Simulation summary

When the (100) face of barium iodide (BaI₄) in P-1 (11.5 Å thick layer) is calculated with r²SCAN, the mean NN distance is 3.118 Å, the slab thickness between the outermost nuclei is 10.63 Å and the separation of the closest pair of atoms is 2.921 Å.